Simulation summary

Formula, Symmetry, System, Method, Remark, Result
Nb segregated to the coincidence interface between Mo(110) and body-centered cubic Ta(110), -, "areal solute density 1/0.63 nm⁻², commensurate 9:8 surface cells, θ = 19.5°, ε(Ta) = 1.1%, 1.1%", DFT (r2SCAN), "not checked against measurements; an idealized interface, with no sites tried inside the Ta; an atom of the conductor has entered the other material", surface segregation energy of the solute at the Ta fracture surface relative to a substitutional site in bulk Mo (negative = favorable) 1.41 eV
amorphous InGaZnO4, -, "In atom (bonded to 5 O; 3.15 Å from the defect) at interstitial H (charge +1; as a hydroxyl; nearest metals Ga at 2.5 Å, In at 2.7 Å, In at 2.8 Å, Ga at 3.1 Å and In at 3.1 Å)", DFT (r2SCAN), "not checked against measurements; a learned potential made the glass; without the cell's charged background, about 0.2 eV higher per unit of positive charge; with the core hole its sign may differ", "initial-state In 1s core-level shift (CLS) from the mean In binding energy in the defect-free film -0.12 eV; In 1s binding energy shift in the initial-state approximation, relative to the same atom without the defect 0.08 eV"
otherwise H-passivated Si(001)-(2×1) surface, -, "band of the umbrella of CH3 bonded to Ge (one mode per cell) at the reacting site after the step SiH3CH3(g) → SiH3* + CH3* (at neighbouring atoms of two dimers in one row (bare Ge and bare Ge)), cell area 2.4 nm²", DFT-PBEsol, the product may have lower forms, ω_harm 1179 cm^-1
gas-phase dissociative ionization e⁻ + In(allyl)Me2 → In(allyl)Me + CH3⁺ + 2 e⁻, -, -, CCSD(T)//ωB97X-D3(BJ), not checked against measurements, 0 K thermochemical threshold energy 12.47 eV
amorphous SiO2 with 4.1 OH per nm², -, "reaction FC6H4NH2 → C6H5FN* + H* (by N-H scission, opening one of the surface's Si-O bonds), 1.45 nm² cell, gas at 10 Pa", transition-state theory on r²SCAN+rVV10, this method missed its lab check on sticking probabilities; one patch of a glass that a learned potential made; the slab has a lower form; with estimated vibrations, "log10 of the frequency factor for reaction of the adsorbed molecule in s⁻¹ at 250 °C 12.7; log k (base 10, k in s⁻¹) for the surface reaction from the adsorbed state at 250 °C -4.6"
gaseous MeNO2, -, name: nitromethane, ωB97X-D3(BJ), -, R_C–H 1.086 Å; distance between the carbon and nitrogen atoms 1.493 Å; R_N–O 1.212 Å
gaseous GeF3(NH2), -, name: aminotrifluorogermane, CCSD(T)//ωB97X-D3(BJ), not checked against measurements, ionisation energy (vertical) 11.78 eV; adiabatic ionization potential 10.81 eV; adiabatic electron affinity (AEA) 0.57 eV; anion vertical detachment energy 3.13 eV
SiC, P63mc, "Ga on Si's site at the C core of the basal 30° Shockley partial, 4H polytype, Burgers vector 1/3⟨1-100⟩, line along ⟨11-20⟩, glide plane (0001), core structure: glide set, with its core atoms paired along the line, one defect per 12.3 Å of line", DFT (r2SCAN), this method missed its lab check in Si, "dislocation binding energy of the defect with charge -1, positive if attractive 0.41 eV; dislocation binding energy of the defect with charge 0, positive if attractive 0.85 eV"
ruthenium metal (Ru), "P63/mmc, no. 194", "impurity-diffusion jump of one silver atom into a neighboring ruthenium vacancy, jump distance 2.7 Å, fractional displacement (1, 1, 0)", r²SCAN + a wind-force scattering model, this method missed its lab check; the calculated sign isn't robust; its sign is often wrong in transition metals, "wind effective valence times resistivity, K, with the current parallel to the atomic jump (negative sign for a wind force along the electron flow) -3 uOhm cm"
bare (001) surface of C54-TiSi2, -, "surface Ti atom (bonded to 8 Si, and to N of the adsorbate; level with the adsorbate-free surface's top heavy atom) beside intact adsorbed pyridine, areal coverage of 0.64 per square nanometer", RPBE ΔSCF on r²SCAN+rVV10 geometries, "its lab check passed, but had no case like this; the thin slab distorts; the surface is metastable, as it has a lower form", Ti 2p3/2 BE shift from the substrate signal 0.55 eV
F⁻-induced Si–O bond scission in the SiO2 model cluster SiF3-OSi(OSiH3)3 in water, -, "plus 3 explicit H2O, etchant conc. 1 M, proceeding associatively", ωB97M-V/C-PCM//B3LYP-D4, this method missed its lab check; the change with temperature is unreliable, base-10 logarithm of the per-bond Eyring rate in s⁻¹ at 80 °C and an etchant concentration of 1 mol L⁻¹ 6.3
pristine (110) facet of Mo, -, "ordered monolayer of the phosphonic acid C8H19O3P (R-PO(OH)2 → RPO3H* + ½ H2, R = octyl), 4.77 molecules/nm², 1 per cell", BEEF-vdW on rev-vdW-DF2 geometries, not checked against measurements, energy of reaction per attached molecule starting from the unfunctionalised substrate and the gas (negative if downhill) -2.76 eV; work function of the surface without the monolayer 4.79 eV